Simulation summary

[DFT (PBEsol)] rock-salt SnTe (Fm-3m), tellurium-site chlorine, 1 in 16: theoretical gap between filled and empty levels = 0.000 eV
[rigid-ion Morse (force field)] Gd2Ge2O7 (C2/m): bulk modulus = 106 GPa
[DFT (r2SCAN)] CsHgBrICl (P21/m): mean electron effective mass = 0.55 electron masses
[DFT (r2SCAN)] Sc3Cu (Immm), neutral scandium vacancy defect (14-fold site), 36-atom cell: mean outward shift of the defect site's first shell of neighbours = -0.021 Å, largest shift of a host atom = 0.463 Å
[hybrid DFT (HSE06)] Hf2ZrTiN4 (R-3m), (11-20) surface, 6.3 Å film: theoretical band gap = 0.0 eV
[SCAN+rVV10] Ba2IrO4 (100) (I4/mmm), 6.0 Å film: work function = 3.3 eV
[LDA+U] PuCl3 (P63/m): largest spin moment on one atom = 4.781 μB
[optPBE-vdW] InNiBi (110) (F-43m), 9.0 Å film (remark: doubtful: it includes the strain energy of another functional's geometry): surface energy = 0.5 J/m²
[PET-MAD-S 1.6 (machine-learned potential)] ZnCd4S5 (I-4): volume = 24 Å³ per atom
[HSEsol] NpCl3 (P63/m): net magnetic moment = 1.0 μB per atom
[DFT (r2SCAN)] V12Pt3As (Pmmm), neutral vanadium vacancy defect (site 4 of 5), 32-atom cell, from the pure elements: formation energy = 2.4 eV
[HSE12s] HC2N3 (Cmc21): theoretical smallest direct gap = 6.758 eV